{"formula": "antiferrodistortive O3SrTi", "case": "silver-on-titanium substitution, charge -1, spin 1, about C1 symmetry, nucleus: Ti with 6 O at 1.88 to 2.04 Å, 3.94 Å from the atom with the most spin", "xc": "HSE", "remark": "not checked against measurements; some of the distortion may be the host's own", "quadrupole coupling eQVzz/h of ⁴⁷Ti [MHz]": -19.5, "field-gradient asymmetry η": 0.18}